First-principles data

When neutral Va(Nb) (site 3 of 3) in Nb3VSe8 (P3m1, #156) (calculated in a cell of 36 atoms) is calculated with PBE+D3(BJ), the avg. 1NN radial relaxation around the defect (+ outward, − inward) is -0.071 Å and the largest displacement of a host atom is 0.102 Å.
We ran PBEsol on neutral Zr(Ti) in ordered Zr0.5Ti0.5N (R-3m, #166) (calculated in a cell of 28 atoms) and found that its avg. 1NN radial relaxation around the defect (+ outward, − inward) is 0.058 Å and its largest displacement of a host atom is 0.058 Å.
When neutral Si(N) in willemite-II Si3N4 (calculated in a cell of 28 atoms) is calculated with PBEsol, the avg. 1NN radial relaxation around the defect (+ outward, − inward) is 0.326 Å and the largest displacement of a host atom is 0.327 Å.
We ran PBE on neutral Va(Hf) (site 1 of 2) in Hf2GeSiO8 (I-4, #82) (calculated in a cell of 24 atoms) and found that its avg. 1NN radial relaxation around the defect (+ outward, − inward) is 0.202 Å and its largest displacement of a host atom is 0.458 Å.
We ran PBE on neutral Va(O) (next to 3 Ga) in ScGa3O6 (Cm, #8) (calculated in a cell of 30 atoms) and found that its avg. 1NN radial relaxation around the defect (+ outward, − inward) is -0.189 Å and its largest displacement of a host atom is 0.365 Å.
When a neutral Ga vacancy (site 2 of 2) in In3Ga2As5 (Cm) (30-atom cell) is calculated with PBE, the avg. 1NN radial relaxation around the defect (+ outward, − inward) is -0.231 Å and the largest displacement of a host atom is 0.387 Å.
We ran PBE on neutral Va(Al) (site 3 of 3) in ordered Ga0.5Al1.5O3 (Cm, #8) (calculated in a cell of 30 atoms) and found that its avg. 1NN radial relaxation around the defect (+ outward, − inward) is 0.243 Å and its largest displacement of a host atom is 0.400 Å.
When neutral Al(As) (next to 1 Al and 3 Ga) in GaAl2PAs2 (P3m1, #156) (calculated in a cell of 24 atoms) is calculated with PBEsol, the avg. 1NN radial relaxation around the defect (+ outward, − inward) is 0.065 Å and the largest displacement of a host atom is 0.148 Å.
We ran PBE+D3(BJ) on neutral Va(S) (next to 3 Zr) in ZrTiS2Se2 (P3m1, #156) (biaxially strained by -3% in the (0001) plane, cell of 24 atoms) and found that its avg. 1NN radial relaxation around the defect (+ outward, − inward) is 0.024 Å and its largest displacement of a host atom is 0.042 Å.
We ran PBE on neutral Va(Y) in YNi2Ge2 (I4/mmm, #139) (calculated in a cell of 25 atoms) and found that its avg. 1NN radial relaxation around the defect (+ outward, − inward) is 0.004 Å and its largest displacement of a host atom is 0.067 Å.
When neutral Va(Ni) in CoNi (R-3m, #166) (calculated in a cell of 32 atoms) is calculated with r2SCAN, the avg. 1NN radial relaxation around the defect (+ outward, − inward) is -0.030 Å and the largest displacement of a host atom is 0.034 Å.
When neutral Si(Ge) in ordered Si0.5Ge0.5 (R-3m, #166) (calculated in a cell of 52 atoms) is calculated with PBE, the avg. 1NN radial relaxation around the defect (+ outward, − inward) is -0.045 Å and the largest displacement of a host atom is 0.046 Å.
We ran PBE+D3(BJ) on neutral Va(Mo) (site 2 of 2) in W2Mo2SSe7 (P3m1, #156) (calculated in a cell of 36 atoms) and found that its avg. 1NN radial relaxation around the defect (+ outward, − inward) is -0.043 Å and its largest displacement of a host atom is 0.049 Å.
We ran PBEsol on neutral Va(Ti) in TiNbCN (P4/mmm, #123) (calculated in a cell of 32 atoms) and found that its avg. 1NN radial relaxation around the defect (+ outward, − inward) is 0.050 Å and its largest displacement of a host atom is 0.064 Å.
When neutral Va(In) in ScZnInO4 (R3m, #160) (calculated in a cell of 28 atoms) is calculated with r2SCAN, the avg. 1NN radial relaxation around the defect (+ outward, − inward) is 0.276 Å and the largest displacement of a host atom is 0.379 Å.
We ran PBEsol on neutral Va(Ni) in Mn3Ni2Si (Fd-3m, #227) (calculated in a cell of 24 atoms) and found that its avg. 1NN radial relaxation around the defect (+ outward, − inward) is -0.042 Å and its largest displacement of a host atom is 0.109 Å.
We ran PBE+D3(BJ) on a neutral S vacancy (site 2 of 4) in WMoS4 (R3m) (24-atom cell) and found that its avg. 1NN radial relaxation around the defect (+ outward, − inward) is -0.031 Å and its largest displacement of a host atom is 0.042 Å.
When neutral Va(As) in LiCoAs (P4/nmm, #129) (calculated in a cell of 24 atoms) is calculated with PBEsol, the avg. 1NN radial relaxation around the defect (+ outward, − inward) is -0.021 Å and the largest displacement of a host atom is 0.081 Å.
We ran PBEsol on neutral Va(Li) in rocksalt LiCl (calculated in a cell of 32 atoms) and found that its avg. 1NN radial relaxation around the defect (+ outward, − inward) is 0.063 Å and its largest displacement of a host atom is 0.065 Å.
We ran PBE on neutral Va(Sc) in ScTaN2 (P63/mmc, #194) (calculated in a cell of 32 atoms) and found that its avg. 1NN radial relaxation around the defect (+ outward, − inward) is 0.080 Å and its largest displacement of a host atom is 0.084 Å.
We ran PBEsol on neutral Va(Cs) in 2H-CsNiF3 (calculated in a cell of 30 atoms) and found that its avg. 1NN radial relaxation around the defect (+ outward, − inward) is 0.049 Å and its largest displacement of a host atom is 0.065 Å.
We ran PBEsol on neutral Va(As) (site 2 of 6) in ordered Ga0.5Al0.5As (P3m1, #156) (calculated in a cell of 48 atoms) and found that its avg. 1NN radial relaxation around the defect (+ outward, − inward) is -0.230 Å and its largest displacement of a host atom is 0.630 Å.
We ran PBE on neutral Va(Ba) in BaAg2As2 (I4/mmm, #139) (calculated in a cell of 25 atoms) and found that its avg. 1NN radial relaxation around the defect (+ outward, − inward) is -0.053 Å and its largest displacement of a host atom is 0.142 Å.
When neutral Va(Al) (site 2 of 4) in CdZnAl4O8 (Cm, #8) (calculated in a cell of 28 atoms) is calculated with PBEsol, the avg. 1NN radial relaxation around the defect (+ outward, − inward) is 0.243 Å and the largest displacement of a host atom is 0.309 Å.
We ran PBE on neutral Va(Zr) in anatase-type ZrO2 (calculated in a cell of 30 atoms) and found that its avg. 1NN radial relaxation around the defect (+ outward, − inward) is 0.218 Å and its largest displacement of a host atom is 0.249 Å.
When neutral Va(Au) in RbAu (Pm-3m, #221) (calculated in a cell of 32 atoms) is calculated with PBEsol, the avg. 1NN radial relaxation around the defect (+ outward, − inward) is 0.093 Å and the largest displacement of a host atom is 0.093 Å.
We ran r2SCAN on neutral Te(Cd) in AgCd2AlTe4 (Pmm2, #25) (calculated in a cell of 32 atoms) and found that its avg. 1NN radial relaxation around the defect (+ outward, − inward) is 0.208 Å and its largest displacement of a host atom is 0.476 Å.
We ran r2SCAN on neutral Sr(Al) in MgCu2-type SrAl2 (Fd-3m, #227) (calculated in a cell of 48 atoms) and found that its avg. 1NN radial relaxation around the defect (+ outward, − inward) is 0.223 Å and its largest displacement of a host atom is 0.243 Å.
We ran PBE on neutral Va(Mg) (site 1 of 3) in Mg3CdZn2O6 (P3m1, #156) (calculated in a cell of 36 atoms) and found that its avg. 1NN radial relaxation around the defect (+ outward, − inward) is 0.284 Å and its largest displacement of a host atom is 0.360 Å.
We ran PBEsol on neutral Va(Zn) (site 1 of 4) in Cd2Zn4Se3Te3 (P3m1, #156) (calculated in a cell of 36 atoms) and found that its avg. 1NN radial relaxation around the defect (+ outward, − inward) is -0.209 Å and its largest displacement of a host atom is 0.261 Å.
When neutral Va(Ag) in BaAgAs (P63/mmc, #194) (calculated in a cell of 24 atoms) is calculated with r2SCAN, the avg. 1NN radial relaxation around the defect (+ outward, − inward) is 0.020 Å and the largest displacement of a host atom is 0.092 Å.
We ran PBEsol on neutral Va(N) (next to 6 Mo) in TiMoCN (P3m1, #156) (calculated in a cell of 32 atoms) and found that its avg. 1NN radial relaxation around the defect (+ outward, − inward) is 0.040 Å and its largest displacement of a host atom is 0.083 Å.